Calculated properties

## ordered V2CS0.5Se0.5 (P-6m2, #187)
GGA-PBEsol results
formation enthalpy: -0.76 eV/atom

## ordered AlAs0.25Sb0.75 (Pmm2, #25)
optB88-vdW results
formation enthalpy: -0.31 eV/atom

## NbAl (P2_1/m, #11)
RPA@r2SCAN results
formation enthalpy: -0.32 eV/atom

## ordered CaCu2Se1.5S0.5 (Cm, #8)
r²SCAN results
formation enthalpy: -1.01 eV/atom

## NaAcPb2SeS3 (Immm, #71)
r²SCAN results
formation enthalpy: -1.40 eV/atom

## Pt6ZnSb (Fm-3m)
GGA-PBEsol results
formation enthalpy: -0.28 eV/atom

## ordered BeSe0.4Te0.6 (I-4m2, #119)
HSE results
formation enthalpy: -0.64 eV/atom

## ordered SnS0.125Se0.375Te0.5 (R-3m, #166)
LDA results
remark: doubtful: it includes the strain energy of another functional's geometry
formation enthalpy: -0.35 eV/atom

## Ag2ZnTiS3Te (Cm)
r2SCAN+rVV10 results
remark: doubtful: it includes the strain energy of another functional's geometry
formation enthalpy: -0.70 eV/atom

## ordered SrS0.5Se0.5 (R-3m, #166)
RPA@r2SCAN results
formation enthalpy: -2.46 eV/atom

## SrNiCuZn (R3m, #160)
GGA-PBEsol results
formation enthalpy: -0.15 eV/atom

## Ge2HfO4 (P4_2/mbc, #135)
r2SCAN+rVV10 results
formation enthalpy: -2.26 eV/atom

## La2SbSe (P4/mmm, #123)
r²SCAN results
formation enthalpy: -1.89 eV/atom

## Ag2Al3 (P-3m1, #164)
RPA@r2SCAN results
formation enthalpy: 0.05 eV/atom

## Hf2TaC2 (R-3m)
GGA-PBEsol results
formation enthalpy: -0.78 eV/atom

## Zr4AsN2S (P-6m2)
revTPSS results
formation enthalpy: -1.63 eV/atom

## HfZr2Ti3Nb3Ga3 (Cmm2, #35)
BEEF-vdW results
formation enthalpy: -0.24 eV/atom

## Rb4AuHCl2 (P2/m, #10)
MACE-MPA-0 (machine-learned potential) results
formation enthalpy: -1.12 eV/atom

## AuPd3In2 (Amm2)
GGA-PBEsol results
formation enthalpy: -0.45 eV/atom

## BAl4As4Sb (I-4m2, #119)
GGA-PBEsol results
formation enthalpy: -0.12 eV/atom

## Ni2AuIn (P4/mmm, #123)
WC results
formation enthalpy: -0.08 eV/atom

## CdRhNiTl (F-43m, #216)
HSE results
formation enthalpy: -0.03 eV/atom

## K2LiSb (F-43m, #216)
optB88-vdW results
formation enthalpy: -0.49 eV/atom

## Sc4GaC2Sb (P-6m2, #187)
r²SCAN results
formation enthalpy: -0.80 eV/atom